DFT results

H3O⁺-mediated Si–N hydrolysis in the SiN_x cluster model Si(NH2)2F-NHSiH3 in aqueous acid, 4 additional explicit H₂O, etchant at 1 mol L⁻¹, associative reaction path; ωB97M-V/C-PCM//B3LYP-D4 (remark: this method missed its lab check); Gibbs free energy of association of the separated reactants into the reactant complex at 25 °C -10.7 kJ mol⁻¹; free energy of the Si–O bond-forming transition state TS1 relative to the isolated reactants at 25 °C 13.1 kJ mol⁻¹; free-energy difference at 25 °C (first intermediate, an adduct, minus separated reactants) -17.4 kJ mol⁻¹; relative Gibbs energy of the third transition state (hydrogen transfer, 25 °C, separated reactants = 0) -20.0 kJ mol⁻¹; ΔG(separated reactants → adduct IM3) at 25 °C -50.5 kJ mol⁻¹; G(TS4) − G(separated reactants) for Si-N cleavage at 25 °C -23.5 kJ mol⁻¹
hydrolysis of the Ge–H bond in the germanium cluster model GeH2(GeH3)–H in aqueous solution, in neat water with 3 additional explicit waters, direct route without adduct formation; PBE0-D3(BJ)/SMD//B3LYP-D4 (remark: this method missed its lab check); Gibbs free energy of association of the separated reactants into the reactant complex at 25 °C 20.4 kJ mol⁻¹; Gibbs energy of activation Δ‡G from separated reactants (germanium–oxygen bond formation, germanium–hydrogen bond cleavage and 4 hydrogen transfers, T = 25 °C) 177.7 kJ mol⁻¹; free energy of the product complex with respect to the isolated reactants at 25 °C 24.7 kJ mol⁻¹
Si-O cleavage by aqueous HF/HCl in a Si(OSiH3)F2-OSiH3 cluster representing SiO2, 3 additional explicit water molecules, 1 M preassociated etchant, associative pathway; ωB97M-V/SMD//B3LYP-D4 (remark: this method missed its lab check); Gibbs free energy of association of the separated reactants into the reactant complex at 25 °C 22.5 kJ mol⁻¹; ΔG‡(TS1) vs. separated reactants (Si–F formation + H transfer, 25 °C) 47.4 kJ mol⁻¹; free-energy difference at 25 °C (first intermediate, an adduct, minus separated reactants) 35.9 kJ mol⁻¹; Gibbs free energy of the second transition state (H transfer) relative to the separated reactants at 25 °C 43.0 kJ mol⁻¹; free energy of intermediate 2 (an adduct) with respect to the isolated reactants at 25 °C 36.6 kJ mol⁻¹; free energy at 25 °C of the third activated complex (cleavage of the Si-O bond) with the separated reactants taken as zero 44.3 kJ mol⁻¹
the aqueous cleavage of the Si-O bond of Si(OH)3-OSiH3 (a cluster model of SiO2) by water (helped by F⁻), 3 further explicit waters, etchant at 1 mol/L, associative path; ωB97M-V/SMD//B3LYP-D4 (remark: this method missed its lab check); Gibbs free energy of association of the separated reactants into the reactant complex at 25 °C 7.1 kJ mol⁻¹; ΔG‡(TS1) vs. separated reactants (Si–O formation + H transfer, 25 °C) 67.8 kJ mol⁻¹; free energy of the adduct intermediate relative to the isolated reactants at 25 °C 51.6 kJ mol⁻¹; ΔG_TS2 (Si-O breaking + H transfer, T = 25 °C, relative to the free reactants) 67.3 kJ mol⁻¹; free energy of the product complex with respect to the isolated reactants at 25 °C 17.6 kJ mol⁻¹
silicon–nitrogen bond rupture in a cluster model of polysilazane or hydrogen-rich nitride, SiH2(NH2)-NHSiH3, on reaction with the OH⁻ anion in aqueous media, 3 additional explicit H₂O, etchant at 1 mol L⁻¹, associative reaction path; r2SCAN-D4/SMD//B3LYP-D4 (remark: this method missed its lab check); Gibbs free energy of association of the separated reactants into the reactant complex at 25 °C 27.9 kJ mol⁻¹; ΔG‡(TS1) vs. separated reactants (Si–O formation + H transfer, 25 °C) 44.0 kJ mol⁻¹; free energy of the adduct intermediate relative to the isolated reactants at 25 °C 8.9 kJ mol⁻¹; ΔG(separated reactants → TS2) for Si–N bond cleavage with 2 transfers of H at 25 °C 35.4 kJ mol⁻¹; free energy of the product complex with respect to the isolated reactants at 25 °C -31.5 kJ mol⁻¹
Sc–O bond cleavage in ScF2(H2O)-OSc(OH)2(H2O) (a cluster model of Sc2O3) by OH⁻ in aqueous solution, with 3 extra water molecules treated explicitly, 1 mol L⁻¹ etchant, via hydrolysis; ωB97M-V/C-PCM//B3LYP-D4 (remark: this method missed its lab check; includes the metal's uptake of water; the metal may hold too few waters; forms with a further bridge, which can be much lower, were left out); Gibbs free energy of association of the separated reactants into the reactant complex at 25 °C -153.5 kJ mol⁻¹; ΔG‡ (Sc–O cleavage, 25 °C, vs. separated reactants) -91.9 kJ mol⁻¹; free energy of the product complex with respect to the isolated reactants at 25 °C -99.3 kJ mol⁻¹
aqueous cleavage of the Si-O bond of Si(OH)2-O in the ring Si(OH)2O(SiH2O)4 (a cluster model of SiO2) by OH⁻, 3 additional explicit H₂O, etchant at 1 mol L⁻¹, associative reaction path; LC-ωPBE-D3(BJ)/SMD//B3LYP-D4 (remark: this method missed its lab check); Gibbs free energy of association of the separated reactants into the reactant complex at 25 °C -23.4 kJ mol⁻¹; ΔG‡(TS1) vs. separated reactants (Si–O formation + H transfer, 25 °C) 42.0 kJ mol⁻¹; free energy of the adduct intermediate relative to the isolated reactants at 25 °C 1.9 kJ mol⁻¹; relative free energy of TS2 at 25 °C (Si-O cleavage, separated reactants taken as zero) 25.2 kJ mol⁻¹; free energy of the product complex with respect to the isolated reactants at 25 °C -23.6 kJ mol⁻¹
silicon–carbon bond cleavage by the F⁻ ion in water for SiC or SiCO modeled as the cluster Si(OH)2F-CH2SiH3, 3 additional explicit H₂O, etchant at 1 mol L⁻¹, associative reaction path; r2SCAN-D4/SMD//B3LYP-D4 (remark: this method missed its lab check); Gibbs free energy of association of the separated reactants into the reactant complex at 25 °C 5.1 kJ mol⁻¹; free energy of the Si–F bond-forming transition state TS1 relative to the isolated reactants at 25 °C 28.7 kJ mol⁻¹; free energy of the adduct intermediate relative to the isolated reactants at 25 °C 14.8 kJ mol⁻¹; ΔG_TS2 relative to the free reactants (Si-C breaking with H transfer, T = 25 °C) 130.6 kJ mol⁻¹; free energy of the product complex with respect to the isolated reactants at 25 °C -81.2 kJ mol⁻¹
breaking of the Si-N bond by HF2⁻(aq) in SiN_x modeled as the cluster SiF3-NH2, 3 additional explicit H₂O, etchant at 1 mol L⁻¹, associative reaction path; ωB97M-V/SMD//B3LYP-D4 (remark: this method missed its lab check); Gibbs free energy of association of the separated reactants into the reactant complex at 25 °C 28.3 kJ mol⁻¹; free-energy difference at 25 °C (first intermediate, an adduct, minus separated reactants) -21.4 kJ mol⁻¹; G_rel of the 2nd TS (2 H transfers, T = 25 °C, zero at isolated reactants) -9.0 kJ mol⁻¹; free energy of intermediate 2 (an adduct) with respect to the isolated reactants at 25 °C -45.8 kJ mol⁻¹; G_rel of the 3rd TS (Si-O bond-forming step, T = 25 °C, zero at separated reactants) -35.4 kJ mol⁻¹; ΔG(separated reactants → adduct IM3) at 25 °C -81.0 kJ mol⁻¹
aqueous cleavage of the Si-N bond of Si(OSi(OH)3)(OH)2-NHSiH3 (a cluster model of nitride with silica on it) by water, 3 additional explicit water molecules, pure water, associative mechanism; r2SCAN-D4/SMD//B3LYP-D4 (remark: this method missed its lab check); Gibbs free energy of association of the separated reactants into the reactant complex at 25 °C -5.7 kJ mol⁻¹; free energy of the Si–O bond-forming transition state TS1 relative to the isolated reactants at 25 °C 64.3 kJ mol⁻¹; free-energy difference at 25 °C (first intermediate, an adduct, minus separated reactants) 55.8 kJ mol⁻¹; free energy of intermediate 2 (an adduct) with respect to the isolated reactants at 25 °C 11.5 kJ mol⁻¹; free energy at 25 °C of the third activated complex (cleavage of the Si-N bond) with the separated reactants taken as zero 14.3 kJ mol⁻¹; free energy of the product complex with respect to the isolated reactants at 25 °C -36.5 kJ mol⁻¹
aqueous cleavage of the Si-N bond of Si(NH2)3-NHSiH3 (a cluster model of silicon nitride) by H2O2 (keeping its O-O bond), 3 additional explicit H₂O, etchant at 1 mol L⁻¹, associative reaction path; r2SCAN-D4/SMD//B3LYP-D4 (remark: this method missed its lab check); Gibbs free energy of association of the separated reactants into the reactant complex at 25 °C 4.9 kJ mol⁻¹; free energy of the Si–O bond-forming transition state TS1 relative to the isolated reactants at 25 °C 44.1 kJ mol⁻¹; free-energy difference at 25 °C (first intermediate, an adduct, minus separated reactants) -13.5 kJ mol⁻¹; Gibbs free energy of the second transition state (H transfer) relative to the separated reactants at 25 °C 21.9 kJ mol⁻¹; free energy of intermediate 2 (an adduct) with respect to the isolated reactants at 25 °C 15.9 kJ mol⁻¹; free energy at 25 °C of the third activated complex (cleavage of the Si-N bond) with the separated reactants taken as zero 25.4 kJ mol⁻¹
aqueous cleavage of the Si-O bond of SiF3-OSi(OH)3 (a cluster model of SiO2) by water (helped by NH4⁺), 3 additional explicit H₂O, etchant at 1 mol L⁻¹, associative reaction path; LC-ωPBE-D3(BJ)/SMD//B3LYP-D4 (remark: this method missed its lab check); Gibbs free energy of association of the separated reactants into the reactant complex at 25 °C 23.9 kJ mol⁻¹; free energy of the Si–O bond-forming transition state TS1 relative to the isolated reactants at 25 °C 28.2 kJ mol⁻¹; free-energy difference at 25 °C (first intermediate, an adduct, minus separated reactants) 14.6 kJ mol⁻¹; Gibbs free energy of the second transition state (H transfer) relative to the separated reactants at 25 °C 17.9 kJ mol⁻¹; free energy of intermediate 2 (an adduct) with respect to the isolated reactants at 25 °C 9.4 kJ mol⁻¹; relative Gibbs energy of the third transition state (hydrogen transfer, 25 °C, separated reactants = 0) 29.7 kJ mol⁻¹
Si–Ge bond cleavage in SiH3-GeH3 (a cluster model of SiGe) by OH⁻ in aqueous solution, 3 additional explicit H₂O, etchant at 1 mol L⁻¹, associative reaction path; ωB97M-V/C-PCM//B3LYP-D4 (remark: this method missed its lab check); Gibbs free energy of association of the separated reactants into the reactant complex at 25 °C 39.7 kJ mol⁻¹; free energy of the Si–O bond-forming transition state TS1 relative to the isolated reactants at 25 °C 45.9 kJ mol⁻¹; free-energy difference at 25 °C (first intermediate, an adduct, minus separated reactants) 8.1 kJ mol⁻¹; G_rel of intermediate 2 after bond scission and attachment of a new group to the center (25 °C, reference: separated reactants) -4.2 kJ mol⁻¹; relative Gibbs energy of the third transition state (hydrogen transfer, 25 °C, separated reactants = 0) 2.1 kJ mol⁻¹; free energy of the product complex with respect to the isolated reactants at 25 °C -64.7 kJ mol⁻¹
breaking of the Si-N bond by HF2⁻(aq) in SiN_x modeled as the cluster SiF3-NHSiH3, no further explicit waters, etchant at 1 mol/L, associative path; ωB97M-V/C-PCM//B3LYP-D4 (remark: this method missed its lab check; with so few waters the separated reactants lie too high, so the etchant seems too reactive); Gibbs free energy of association of the separated reactants into the reactant complex at 25 °C 10.9 kJ mol⁻¹; free energy of the Si–F bond-forming transition state TS1 relative to the isolated reactants at 25 °C 15.6 kJ mol⁻¹; free-energy difference at 25 °C (first intermediate, an adduct, minus separated reactants) -35.0 kJ mol⁻¹; G(TS2) − G(separated reactants) for the Si–F bond-forming and H-transfer step at 25 °C 7.5 kJ mol⁻¹; free energy of intermediate 2 (an adduct) with respect to the isolated reactants at 25 °C -98.7 kJ mol⁻¹; free energy of the product complex with respect to the isolated reactants at 25 °C -78.0 kJ mol⁻¹
the aqueous oxidation of the Ge-Si bond of Ge(GeH3)(SiH3)(OH)-SiH3 (a cluster model of SiGe) by HO2⁻, 3 further explicit waters, etchant at 1 mol/L, multistep oxidation; ωB97M-V/C-PCM//B3LYP-D4 (remark: this method missed its lab check); Gibbs free energy of association of the separated reactants into the reactant complex at 25 °C 5.9 kJ mol⁻¹; free energy of the Si–O bond-forming transition state TS1 relative to the isolated reactants at 25 °C 25.4 kJ mol⁻¹; ΔG(IM1) vs. separated reactants (bond intact, 25 °C) -4.2 kJ mol⁻¹; relative free energy of TS2 at 25 °C (Ge-Si cleavage, separated reactants taken as zero) 11.8 kJ mol⁻¹; ΔG(INT2) vs. separated reactants (bond broken, site left vacant, 25 °C) -26.6 kJ mol⁻¹; Gibbs energy of the third transition state relative to the separated reactants (Ge-O forms and O-O breaks, 25 °C) 19.0 kJ/mol
Si–N bond cleavage in Si(CH3)3-NHSiH3 (a cluster model of SiCN) by HF2⁻ in aqueous solution, 3 additional explicit H₂O, etchant at 1 mol L⁻¹, associative reaction path; PBE0-D3(BJ)/SMD//B3LYP-D4 (remark: this method missed its lab check); Gibbs free energy of association of the separated reactants into the reactant complex at 25 °C 25.5 kJ mol⁻¹; free energy of the Si–F bond-forming transition state TS1 relative to the isolated reactants at 25 °C 84.7 kJ mol⁻¹; free energy of the adduct intermediate relative to the isolated reactants at 25 °C 57.3 kJ mol⁻¹; free energy of the product complex with respect to the isolated reactants at 25 °C 1.4 kJ mol⁻¹
Ge–Sn bond cleavage in Ge(OH)3-SnH3 (a cluster model of GeSn) by OH⁻ in aqueous solution, 3 additional explicit H₂O, etchant at 1 mol L⁻¹, associative reaction path; LC-ωPBE-D3(BJ)/SMD//B3LYP-D4 (remark: this method missed its lab check); Gibbs free energy of association of the separated reactants into the reactant complex at 25 °C 14.3 kJ mol⁻¹; free energy of the Ge–O bond-forming transition state TS1 relative to the isolated reactants at 25 °C 38.9 kJ mol⁻¹; free-energy difference at 25 °C (first intermediate, an adduct, minus separated reactants) 24.0 kJ mol⁻¹; relative free energy of TS2 at 25 °C (Ge-Sn cleavage, separated reactants taken as zero) 67.4 kJ mol⁻¹; G_rel of intermediate 2 after bond scission and attachment of a new group to the center (25 °C, reference: separated reactants) 53.8 kJ mol⁻¹; relative Gibbs energy of the third transition state (hydrogen transfer, 25 °C, separated reactants = 0) 82.9 kJ mol⁻¹
Si-F hydrolysis (aq., HF-assisted, SiH(SiH3)2-F cluster for post-halogen-etch Si), 1 M etchant, +3 explicit H2O, direct reaction, no adduct formed; r2SCAN-D4/SMD//B3LYP-D4 (remark: this method missed its lab check); Gibbs free energy of association of the separated reactants into the reactant complex at 25 °C 28.4 kJ mol⁻¹; ΔG‡ relative to separated reactants (Si–O forming, Si–F breaking, 5 H transfers, 25 °C) 60.3 kJ mol⁻¹; free energy of the product complex with respect to the isolated reactants at 25 °C 38.2 kJ mol⁻¹
aqueous cleavage of the Si-H bond of Si(OSiH3)(SiH3)(OH)-H (a cluster model of silicon with oxygen) by HF2⁻, 3 additional explicit H₂O, etchant at 1 mol L⁻¹, associative reaction path; LC-ωPBE-D3(BJ)/SMD//B3LYP-D4 (remark: this method missed its lab check); Gibbs free energy of association of the separated reactants into the reactant complex at 25 °C 21.4 kJ mol⁻¹; free energy of the Si–F bond-forming transition state TS1 relative to the isolated reactants at 25 °C 50.5 kJ mol⁻¹; free energy of the adduct intermediate relative to the isolated reactants at 25 °C 32.9 kJ mol⁻¹; ΔG‡ of TS2 (Si–H scission with H transfer, 25 °C) measured from the separated reactants 53.0 kJ mol⁻¹; free energy of the product complex with respect to the isolated reactants at 25 °C -76.3 kJ mol⁻¹
W–O bond-breaking reaction in the etching of WO3 by aqueous HF2⁻ with NH4⁺, modeled by the WO2(OH)-OWO2OH cluster, 1 M pre-complexed etchant, +3 explicit H2O, new metal-ligand bond forms first; PBE0-D3(BJ)/SMD//B3LYP-D4 (remark: this method missed its lab check; includes the metal's uptake of water; the metal may hold too few waters; forms with a further bridge, which can be much lower, were left out); Gibbs free energy of association of the separated reactants into the reactant complex at 25 °C -35.9 kJ mol⁻¹; free energy of the W–F bond-forming transition state TS1 relative to the isolated reactants at 25 °C -7.2 kJ mol⁻¹; Gibbs free energy at 25 °C of intermediate Int1 (after the metal binds a new ligand other than water, before bond cleavage) referenced to the infinitely separated reactants -43.2 kJ mol⁻¹; G(TS2) − G(separated reactants) for the W–F bond-forming and H-transfer step at 25 °C -33.0 kJ mol⁻¹; ΔG(IM2) relative to isolated reactants (bond unbroken, new metal-bound group other than H₂O, T = 25 °C) -75.2 kJ mol⁻¹; free energy at 25 °C of the third activated complex (cleavage of the W-O bond) with the separated reactants taken as zero -28.0 kJ mol⁻¹
the aqueous oxidation of the Si-As bond of Si(OH)3-AsH2 (a cluster model of arsenic-doped silicon) by H2O2, 3 further explicit waters, etchant at 1 mol/L, multistep oxidation; ωB97M-V/C-PCM//B3LYP-D4 (remark: this method missed its lab check); Gibbs free energy of association of the separated reactants into the reactant complex at 25 °C 19.4 kJ mol⁻¹; free-energy difference at 25 °C (first intermediate, an adduct, minus separated reactants) 77.9 kJ mol⁻¹; free energy of intermediate 2 (an adduct) with respect to the isolated reactants at 25 °C 58.8 kJ mol⁻¹; Gibbs energy of the third transition state relative to the separated reactants (As-O forms, Si-As breaks, O-O breaks and H transfer, 25 °C) 91.6 kJ/mol; free energy of the product complex with respect to the isolated reactants at 25 °C -379.3 kJ mol⁻¹
Ga–P bond cleavage in Ga(OH)2(H2O)-PH2 (a cluster model of GaP) by OH⁻ in aqueous solution, with 6 extra water molecules treated explicitly, 1 mol L⁻¹ etchant, via hydrolysis; ωB97M-V/C-PCM//B3LYP-D4 (remark: this method missed its lab check; includes the metal's uptake of water; the metal may hold too few waters); Gibbs free energy of association of the separated reactants into the reactant complex at 25 °C -74.7 kJ mol⁻¹; Gibbs energy of the first transition state relative to the separated reactants (Ga-P breaks, 25 °C) 10.4 kJ/mol; Gibbs energy of the intermediate relative to the separated reactants (with the bond broken and no new group other than water on the metal, 25 °C) 8.3 kJ/mol; free energy of the product complex with respect to the isolated reactants at 25 °C -73.6 kJ mol⁻¹
acetic acid-induced Si–O scission in Si(OSiH3)F2-OSiH3 (a cluster mimicking SiO2) in aqueous medium, 3 additional explicit H₂O, etchant at 1 mol L⁻¹, associative reaction path; ωB97M-V/C-PCM//B3LYP-D4 (remark: this method missed its lab check); Gibbs free energy of association of the separated reactants into the reactant complex at 25 °C 36.8 kJ mol⁻¹; free energy of the adduct intermediate relative to the isolated reactants at 25 °C 61.1 kJ mol⁻¹; ΔG(separated reactants → TS2) for Si–O bond cleavage with 2 transfers of H at 25 °C 80.3 kJ mol⁻¹; free energy of the product complex with respect to the isolated reactants at 25 °C 79.2 kJ mol⁻¹
the aqueous cleavage of the In-P bond of In(OH)2(H2O)-PH2 (a cluster model of InP) by H2SO4, 3 further explicit waters, etchant at 1 mol/L, its parts already together, a path on which the metal first binds the new group; PBE0-D3(BJ)/SMD//B3LYP-D4 (remark: this method missed its lab check; includes the metal's uptake of water; the metal may hold too few waters); Gibbs free energy of association of the separated reactants into the reactant complex at 25 °C -81.1 kJ mol⁻¹; free energy of the In–O bond-forming transition state TS1 relative to the isolated reactants at 25 °C -64.6 kJ mol⁻¹; Gibbs free energy at 25 °C of intermediate Int1 (after the metal binds a new ligand other than water, before bond cleavage) referenced to the infinitely separated reactants -91.8 kJ mol⁻¹; G_rel of the 2nd TS (2 H transfers, T = 25 °C, zero at isolated reactants) -13.3 kJ mol⁻¹; ΔG(IM2) relative to isolated reactants (bond unbroken, new metal-bound group other than H₂O, T = 25 °C) -58.8 kJ mol⁻¹; free energy at 25 °C of the third activated complex (cleavage of the In-P bond) with the separated reactants taken as zero -24.4 kJ mol⁻¹
Si-O bond scission in Si(OH)3-OTi(OH)3 (Ti silicate cluster model) by aqueous F⁻, 3 additional explicit H₂O, etchant at 1 mol L⁻¹, associative reaction path; LC-ωPBE-D3(BJ)/SMD//B3LYP-D4 (remark: this method missed its lab check; includes the metal's uptake of water; the metal may hold too few waters; forms with a further bridge, which can be much lower, were left out); Gibbs free energy of association of the separated reactants into the reactant complex at 25 °C 1.2 kJ mol⁻¹; free energy of the Si–F bond-forming transition state TS1 relative to the isolated reactants at 25 °C 39.7 kJ mol⁻¹; free energy of the adduct intermediate relative to the isolated reactants at 25 °C 16.2 kJ mol⁻¹; relative free energy of TS2 at 25 °C (Si-O cleavage, separated reactants taken as zero) 49.2 kJ mol⁻¹; free energy of the product complex with respect to the isolated reactants at 25 °C 19.3 kJ mol⁻¹
the aqueous oxidation of the Ge-H bond of GeF3-H by H2O2, 3 further explicit waters, etchant at 1 mol/L, multistep oxidation; PBE0-D3(BJ)/SMD//B3LYP-D4 (remark: this method missed its lab check); Gibbs free energy of association of the separated reactants into the reactant complex at 25 °C 32.9 kJ mol⁻¹; Gibbs energy of the first transition state relative to the separated reactants (2 Ge-O bonds form, 25 °C) 52.5 kJ/mol; free-energy difference at 25 °C (first intermediate, an adduct, minus separated reactants) 16.3 kJ mol⁻¹; free energy of intermediate 2 (an adduct) with respect to the isolated reactants at 25 °C 39.7 kJ mol⁻¹; Gibbs energy of the third transition state relative to the separated reactants (H-O forms, Ge-H breaks and O-O breaks, 25 °C) 100.5 kJ/mol; free energy of the product complex with respect to the isolated reactants at 25 °C -375.3 kJ mol⁻¹
rupture of the silicon–carbon bond of the low-k organosilicate model compound SiF3-CH3 by HF in an aqueous medium, 6 additional explicit H₂O, etchant at 1 mol L⁻¹, associative reaction path; ωB97M-V/C-PCM//B3LYP-D4 (remark: this method missed its lab check); Gibbs free energy of association of the separated reactants into the reactant complex at 25 °C 39.0 kJ mol⁻¹; ΔG‡(TS1) vs. separated reactants (Si–F formation + H transfer, 25 °C) 54.2 kJ mol⁻¹; free-energy difference at 25 °C (first intermediate, an adduct, minus separated reactants) 24.3 kJ mol⁻¹; Gibbs free energy of TS2 (Si–O bond formation) relative to the separated reactants at 25 °C 69.8 kJ mol⁻¹; free energy of intermediate 2 (an adduct) with respect to the isolated reactants at 25 °C 56.8 kJ mol⁻¹; Gibbs energy of the third transition state relative to the separated reactants (Si-C breaks and H transfer, 25 °C) 156.0 kJ/mol
Si–Ge bond cleavage in SiH(SiH3)2-GeH3 (a cluster model of SiGe) by OH⁻ in aqueous solution, 3 additional explicit H₂O, etchant at 1 mol L⁻¹, associative reaction path; r2SCAN-D4/SMD//B3LYP-D4 (remark: this method missed its lab check); Gibbs free energy of association of the separated reactants into the reactant complex at 25 °C 31.6 kJ mol⁻¹; free energy of the Si–O bond-forming transition state TS1 relative to the isolated reactants at 25 °C 52.6 kJ mol⁻¹; free-energy difference at 25 °C (first intermediate, an adduct, minus separated reactants) 28.5 kJ mol⁻¹; relative free energy of TS2 at 25 °C (Si-Ge cleavage, separated reactants taken as zero) 59.2 kJ mol⁻¹; G_rel of intermediate 2 after bond scission and attachment of a new group to the center (25 °C, reference: separated reactants) 22.0 kJ mol⁻¹; relative Gibbs energy of the third transition state (hydrogen transfer, 25 °C, separated reactants = 0) 26.7 kJ mol⁻¹
Ge–O bond cleavage in Ge(OH)3-OGe(OH)3 (a cluster model of GeO2) by OH⁻ in aqueous solution, 3 additional explicit H₂O, etchant at 1 mol L⁻¹, associative reaction path; r2SCAN-D4/SMD//B3LYP-D4 (remark: this method missed its lab check); Gibbs free energy of association of the separated reactants into the reactant complex at 25 °C -36.7 kJ mol⁻¹; ΔG‡(TS1) vs. separated reactants (Ge–O formation + H transfer, 25 °C) -22.2 kJ mol⁻¹; free energy of the adduct intermediate relative to the isolated reactants at 25 °C -43.0 kJ mol⁻¹; relative free energy of TS2 at 25 °C (Ge-O cleavage, separated reactants taken as zero) -7.5 kJ mol⁻¹; free energy of the product complex with respect to the isolated reactants at 25 °C -31.6 kJ mol⁻¹
Si-Si bond cleavage in Si(OH)3-SiH3 (a cluster model of silicon) by HF2⁻ in aqueous solution, 6 additional explicit H₂O, etchant at 1 mol L⁻¹, associative reaction path; r2SCAN-D4/SMD//B3LYP-D4 (remark: this method missed its lab check); Gibbs free energy of association of the separated reactants into the reactant complex at 25 °C 9.0 kJ mol⁻¹; free energy of the Si–F bond-forming transition state TS1 relative to the isolated reactants at 25 °C 49.7 kJ mol⁻¹; free energy of the adduct intermediate relative to the isolated reactants at 25 °C 36.5 kJ mol⁻¹; Gibbs free energy change from the separate reactants to transition state 2 (Si–Si bond rupture with 2 H transfers) at 25 °C 58.7 kJ mol⁻¹; free energy of the product complex with respect to the isolated reactants at 25 °C -105.6 kJ mol⁻¹
HF-facilitated reaction of water with Si(OH)3-Cl that breaks the Si–Cl bond in aqueous solution, 1 M etchant, +3 explicit H2O, direct reaction, no adduct formed; LC-ωPBE-D3(BJ)/SMD//B3LYP-D4 (remark: this method missed its lab check); Gibbs free energy of association of the separated reactants into the reactant complex at 25 °C 25.6 kJ mol⁻¹; ΔG‡ relative to separated reactants (Si–O forming, Si–Cl breaking, 2 H transfers, 25 °C) 56.0 kJ mol⁻¹; free energy of the product complex with respect to the isolated reactants at 25 °C -6.7 kJ mol⁻¹
aqueous cleavage of the Si-C bond of Si(OH)3-C2H5 (a cluster model of a low-k film, as made or after a plasma) by water, 3 further explicit waters, in pure water, dissociative path; ωB97M-V/SMD//B3LYP-D4 (remark: this method missed its lab check); Gibbs free energy of association of the separated reactants into the reactant complex at 25 °C 14.6 kJ mol⁻¹; Gibbs energy of the first transition state relative to the separated reactants (Si-C breaks and 3 H transfers, 25 °C) 205.5 kJ/mol; relative Gibbs free energy of the intermediate at 25 °C (bond broken and not replaced, separated reactants = 0) 118.8 kJ mol⁻¹; free energy of the product complex with respect to the isolated reactants at 25 °C -76.7 kJ mol⁻¹